Calculations on an O atom (bonded to 3 In; 3.04 Å from the defect) at an O vacancy holding one H (charge +1; as H on metal; the missing O was bonded to 2 In and 1 Ga; nearest metals Ga at 1.9 Å, In at 2.1 Å, In at 2.7 Å, In at 3.5 Å and In at 3.6 Å) in non-crystalline InGaZnO4 with r2SCAN (remark: not checked against measurements; a learned potential made the glass; without the cell's charged background, about 0.2 eV higher per unit of positive charge; with the core hole its sign may differ) yield an initial-state O 1s core-level shift (CLS) from the mean O binding energy in the defect-free film of -0.17 eV and an initial-state O 1s core-level binding energy shift relative to the same atom in the defect-free structure of 0.21 eV.